First-principles data

r²SCAN+rVV10 predicts that an adsorbed niobium cluster of 5 atoms on clean monoclinic HfO2(-111) (lowest-lying isomer found, unreacted with the support) (remark: this method missed its lab check) has an energy per atom relative to the bulk metal of 1.95 eV, a per-atom atomisation energy of the adsorbed cluster into gas-phase atoms, leaving the clean slab of 4.81 eV and an E_3 + E_2 − E_N (adsorbed clusters, N the total number of atoms) of 2.47 eV.
rev-vdW-DF2 predicts that SiHCl3* → SiCl3* + H* on the Si-terminated tetragonal WSi2(112) surface with 4.8 CH3/nm² preadsorbed (slab area 1.24 × 10⁻¹⁴ cm² per cell) (remark: this method missed its lab check on clean surfaces' barriers; the layer rearranges into a higher form than its reference, and a lower one may exist; it binds differently on the clean surface) has a transition-state destabilization relative to the clean surface, both energies referenced to the gas (positive = less stable) of 1.21 eV.
r²SCAN ΔSCF on r²SCAN+rVV10 geometries gives a surface In atom (bonded to 5 O, and to F of the adsorbate; 1.2 Å below the adsorbate-free surface's top heavy atom; one of 2 alike) beside reacted WF6 (split into F5W (on In and O) and F (on In)) on bare bixbyite In2O3(111) (coverage 0.56 per nm²) (remark: its lab check passed, but had no case like this; other products may be lower) a ΔBE(In 3d5/2) vs. the substrate peak of 0.22 eV, an initial-state contribution to the In 3d5/2 core-level shift relative to the substrate peak of 0.04 eV and a ΔBE_final(In 3d5/2) vs. substrate peak of 0.18 eV.
detailed balance with unit sticking on RPBE//rev-vdW-DF2 gives Ti(N(CH3)2)2Cl2* on Si/Ti-terminated Ti5Si3(0001) (remark: the same calculation in rev-vdW-DF2 missed its lab check on binding energies) a log10(k_d/s⁻¹) for desorption at 200 °C of 9.3, a log10(k_d/s⁻¹) for desorption at 300 °C of 11.3 and a log10(k_d/s⁻¹) for desorption at 400 °C of 12.7.
DD-PBE0 on HSE06 geometries gives a sulfur–silicon defect pair (SGe–SiGe) in Ge-I (at the measured lattice, charge +1, spin 1/2, about Cs symmetry, nucleus: Si with 1 S at 2.26 Å and 3 Ge at 2.39 to 2.43 Å, part of the defect, 4.2 Å from the atom with the most spin) a N↑ − N↓ in the atom's Voronoi cell of 0.021 electrons.
r²SCAN predicts that an In atom (with a share of the trapped electrons; neighbours O at 2.08, 2.23, 2.41 and 2.45 Å; nearest metal Ga at 2.70 Å; 1.87 Å from the defect) at an O vacancy (charge 0; the missing O was bonded to 1 In and 2 Ga; nearest metals Ga at 1.5 Å, In at 1.9 Å, Ga at 2.4 Å, In at 3.2 Å and Ga at 3.6 Å) in amorphous In-Ga oxide (In:Ga = 1:2) (remark: such values missed their lab check, which had only other elements; a learned potential made the glass) has a quadrupole coupling constant C_Q of ¹¹⁵In of -364 MHz and a quadrupolar asymmetry parameter η_Q of 0.37.
HSE06 ΔSCF predicts that an O atom (bonded to 2 Si at 1.60 to 1.68 Å with an angle of 146°; 2.5 Å from the defect's centre; at the Si/SiO2 interface at the channel's upper face) at interstitial H (charge +1; 0.9 Å into the Si from the Si/SiO2 interface at the channel's upper face) in a stack of HfO2/SiO2/Si(001) (remark: atoms' shifts narrowly missed their lab check; one small model of the interface) has an O 1s core-level shift (CLS) referenced to the mean binding energy within the a-SiO2 on the channel's upper side in the absence of the defect of -0.03 eV.
rev-vdW-DF2 predicts that Al(C2H5)3Cl(ads) → Al(C2H5)2Cl(ads) + C2H5(ads) on η2-phase CuAl(001), Al/Cu-terminated, Miller indices referred to axes b < c < a has a d(Al–C) at the transition state for the bond being cleaved of 2.44 Å, an imaginary frequency of the transition state (magnitude, rigid slab) of 83 1/cm, a net Bader charge of the adsorbate at the transition state of -1.01 e and a ZPE correction to the forward barrier of -0.02 eV.
r²SCAN+rVV10 gives a freestanding (100)-oriented nonpolar Pbcn Hf0.5Zr0.5O2 thin film with a thickness of 6 cation layers (indexing cell: 4.9 × 5.7 × 5.2 Å, cation order: alternating Hf/Zr planes, HF coverage: 1 per 30 Å² cell on each face) (remark: not checked against measurements) an effective coordination number in cation layer 1 from the surface, averaged over both faces of 5.2, an effective coordination number in cation layer 2 from the surface, averaged over both faces of 5.9 and an effective coordination number in cation layer 3 from the surface, averaged over both faces of 5.8.
RPBE//rev-vdW-DF2 gives NbCl5/Si-terminated NbSi2(10-12) with an H precoverage of 9.8 nm⁻² (slab area 1.53 × 10⁻¹⁴ cm² per cell) (remark: the same calculation in rev-vdW-DF2 missed its lab check on clean surfaces; the surface itself rearranges; the layer rearranges into a higher form than its reference, and a lower one may exist; it may split as it lands) a shift in adsorption energy vs. the clean surface (positive if weaker) of 1.44 eV.
HSE06 predicts that interstitial As in stibnite Sb2S3 (Pnma) (with the pure elements as reservoirs) (remark: a lower state may be missing; an unsure finite-size correction; not checked against measurements) has a formation energy at the VBM for charge state +5 of -1.65 eV.
r²SCAN-D4//ωB97X-D3(BJ) gives the reactant complex of the gas-phase insertion BBr3 + SiHCl → BBr2SiHBrCl (singlet) (remark: not checked against measurements) a ΔH_298 with respect to the isolated reactants of -93.4 kJ/mol.
r²SCAN on r²SCAN+rVV10 geometries gives an F atom (bonded to Cl, and to Mg of the surface; one of 2 alike) of intact adsorbed ClF3 on clean MgO(100) (adsorbate coverage of 0.71 per nm²) (remark: at best metastable, as a reacted form is lower; less sure, as electrons probably drifted into a level that the hole pulls down) a F Bader charge (core-hole state, incl. hole charge) of 0.02 e and a ΔN_Bader of the adsorbate (core-hole state minus ground state, overestimates charge transfer) of 0.39.
ωB97X-D3(BJ) predicts that the reactant complex of the gas-phase protolysis Ta(N(CH3)2)5 + H2O2 → Ta(N(CH3)2)4(OOH) + HN(CH3)2 (singlet spin state) has a distance between the H and N atoms that become bonded in the reaction of 1.73 Å and a H-N Mayer bond order (bond formed by the reaction) of 0.10.
HSE06 gives a carbon–vacancy defect pair (CO–VO) in beta-Ga2O3 (first O site 3-coordinate by Ga, mean 1.91 Å, second O site 4-coordinate by Ga, mean 2.01 Å, spin-only moments 1 μB (charge +1) and 0 μB (charge 0), charge 0 in a higher-lying local minimum) (remark: one charge is never the lowest (negative U); the host also self-traps holes; such values missed their lab check) a photoluminescence linewidth at 0 K for recombination of a valence-band hole with the defect in charge state 0 of 0.58 eV.
DD-RSH-CAM predicts that an interstitial ruthenium atom (Ru(i)) in tellurobismuthite (Bi2Te3) (remark: a lower state may be missing; a charge may not be stable; this method missed its lab check) has a most positive stable charge of 2 e.
LDA predicts that a bilayer of BiTeI (Te-Bi-I from the bottom) on BiTeI (I-Bi-Te from the bottom) in AcB BaC stacking (stacking listed bottom to top, anions in uppercase) (remark: not checked against measurements) has a relative energy with respect to AcB CbA stacking of 96.15 meV per unit cell and an interlayer spacing d (between the facing atomic planes) of 3.824 Å.
r²SCAN+rVV10 gives the initially bare GaN(10-10) surface at HBr coverage of 6.1 nm⁻² (periodic surface cell, 0.99 nm² in area) a broken backbonds per supercell of 0.
PBEsol on r²SCAN geometries predicts that migration of the gallium interstitial in TiB2 (P6/mmm, no. 191) (remark: not checked against measurements; may not be converged with the cell's size) has a solution energy at the highest saddle point, relative to bulk Ga of 11.99 eV.
binary-encounter-Bethe (BEB) theory on G0W0 levels//ωB97X-D3(BJ) predicts that gaseous SnH3(SiMe3) (name: trihydrido(trimethylsilyl)tin) (remark: not checked against measurements) has a total EI cross section (70 eV) of 18.7 Å², a total EI cross section (100 eV) of 17.6 Å², a total EI cross section (200 eV) of 13.2 Å², a total EI cross section (500 eV) of 7.42 Å² and a total EI cross section (1000 eV) of 4.42 Å².
rev-vdW-DF2 gives the reaction CH2N* → HCN* + H* on Al-terminated D023-ZrAl3(110) a d(C–H) at the transition state for the bond being cleaved of 1.61 Å, an imaginary frequency of the transition state (magnitude, rigid slab) of 779 1/cm, a net Bader charge of the adsorbate at the transition state of -2.50 e and a ZPE correction to the forward barrier of -0.15 eV.
r²SCAN predicts that B1-phase AlN with In occupying 8.33% and Gd occupying 8.33% of cation sites (zero pressure, one Al40In4Gd4N48 SQS) (remark: the same calculation in r2SCAN+rVV10 missed its lab check) has an energy above the wurtzite phase of 483.7 meV per formula unit.
r²SCAN gives interstitial hydrogen in amorphous gallium tin oxide (Ga:Sn = 1:1) (charge state q = -1, hydroxyl with r(O–Ga) = 1.87, 1.92 Å and r(H···O) = 1.53 Å to the next O) (remark: a learned potential made the glass; this method's wavenumbers just missed their lab check) a harmonic O-H stretching frequency of 2774 1/cm, an O–H bond length of 1.013 Å and a Bader net charge on hydrogen of 0.60 e.
r²SCAN-D4/SMD//B3LYP-D4 predicts that H2SO5-induced Ge–Ge bond oxidation in a Ge(GeH3)(OH)2-GeH3 cluster modeling elemental Ge under aqueous conditions (nonconcerted oxidation, 3 additional explicit H₂O, 1 M preformed etchant complex) (remark: this method missed its lab check; the change with temperature is unreliable; ωB97M-V's barriers for Ge and SiGe are far above those from measured etch rates) has a log₁₀(k_TST/s⁻¹) per bond (80 °C, [preassociated etchant] = 1 M) of 3.1 and a log₁₀(k_TST/s⁻¹) per bond (130 °C, [preassociated etchant] = 1 M) of 3.3.
r²SCAN gives an O atom (bonded to 3 Ga; 2.24 Å from the defect) at interstitial H (charge -1; as H on metal; nearest metals Ga at 1.7 Å, Ga at 1.9 Å, Ga at 2.7 Å, Ga at 3.3 Å and Ga at 3.4 Å) in amorphous Ga-Zn oxide (Ga:Zn = 5:1) (remark: not checked against measurements; a learned potential made the glass; usually not the lowest form at this charge; without the cell's charged background, about 0.2 eV higher per unit of positive charge; with the core hole its sign may differ) an initial-state ΔBE(O 1s) vs. the O mean in the defect-free film of 0.12 eV and an initial-state chemical shift of the O 1s XPS binding energy from the same atom's defect-free value of -0.42 eV.
HISS predicts that an N dangling bond (two Si back-bonds) with Se at the N site, near the polar-face Si3N4/Al0.25Ga0.75N interface (interface 1, a-Si3N4 on the metal face of Al0.25Ga0.75N(0001), 3.3 Å into the Si3N4) (remark: one site in one model; a metastable level in HSE06; includes a wider rearrangement of the stack; the same calculation in HSE06 missed its lab check) has a (0/-1) charge transition level above the VBM of Al0.25Ga0.75N of 4.45 eV and a (-1/-2) charge transition level above the VBM of Al0.25Ga0.75N of 4.23 eV.
r²SCAN gives a Ga atom (bonded to 4 O; 3.85 Å from the defect) at an O vacancy with one H 3.0 Å away (charge -1; as H on metal; the missing O was bonded to 1 In and 2 Zn; the metals nearest to the vacant site are In at 1.5 Å, Zn at 1.7 Å, Zn at 2.6 Å, Ga at 3.1 Å and Zn at 3.1 Å) in amorphous multicomponent oxide with In, Ga and Zn cations in a mole ratio of 1:1:4 (remark: not checked against measurements; a learned potential made the glass; metals trap two of the electrons, and in HSE06 such forms are almost never as stable as charge +1; without the cell's charged background, about 0.2 eV higher per unit of positive charge; with the core hole its sign may differ) an initial-state ΔBE(Ga 1s) vs. the Ga mean in the defect-free film of -0.49 eV and an initial-state chemical shift of the Ga 1s XPS binding energy from the same atom's defect-free value of 0.04 eV.
LAK on r²SCAN geometries gives a Zn atom (bonded to 4 O at 1.93 to 2.01 Å) in amorphous multicomponent oxide with In, Ga and Zn cations in a mole ratio of 2:1:3 (undefected host, quenched structure no. 3) (remark: such values missed their lab check; a learned potential made the glass) a nuclear quadrupole coupling constant C_Q of ⁶⁷Zn of 25.3 MHz.
DD-PBE0 on HSE06 geometries gives an interstitial iron atom (Fe(i)) in cubic GaAs (charge +2, spin 2, about C3v symmetry, nucleus: Ga with 4 As at 2.43 to 2.54 Å and 1 Fe at 2.86 Å, 2.86 Å from the atom with the most spin, mean of 3 alike) (remark: the isotropic part lacks core polarization) a gallium-69 contact hyperfine constant of 1.78 MHz and a ⁶⁹Ga anisotropic hyperfine parameter b (A∥ = a + 2b) of 2.50 MHz.
RPBE on rescaled r²SCAN geometries predicts that an interstitial fluorine atom (F(i)) in HfC (Fm-3m, no. 225) (F kicks out one C and occupies its site, HF and H2 partial pressures of 1 bar each, neglecting compound formation) (remark: not checked against measurements) has a log10 of the fluorine solubility (atoms per host atom) at 100 °C of -47.3, a log10 of the fluorine solubility (atoms per host atom) at 400 °C of -27.7 and a log10 of the fluorine solubility (atoms per host atom) at 800 °C of -18.6.
LAK ΔSCF on r²SCAN geometries gives an O atom (bonded to 1 Nb at 1.98 Å and 3 Ru at 2.14 to 2.20 Å; bonded to the added Nb; 1.5 Å outside the electrode's outer plane) at Nb on Si's site (2.5 Å into the amorphous SiO2 from the electrode's outer plane) in a stack of amorphous SiO2 capacitor with Ru(0001) electrodes and 1.1 excess O atoms per nm² (remark: atoms' shifts narrowly missed their lab check; one small model of the interface; the oxide's binding energies are probably too high) an O 1s XPS peak position in binding energy (E_F = 0, calibrated to one measured peak) of 530.27 eV.
PBEsol on HSE06 geometries predicts that Be on B's site next to a vacancy of N in h-BN (P63/mmc) (at the measured lattice, charge -1, spin 1/2, about C2v symmetry, nucleus: N with 3 B at 1.44 to 1.45 Å, 3.35 Å from the atom with the most spin, mean of 4 alike) has an isotropic hyperfine parameter A_iso of ¹⁴N of 1.74 MHz, a ¹⁴N anisotropic hyperfine constant b (A∥ = a + 2b) of 0.40 MHz, a ¹⁴N quadrupole coupling constant e²qQ/h of 0.11 MHz and a N↑ − N↓ in the atom's Voronoi cell of 0.010 electrons.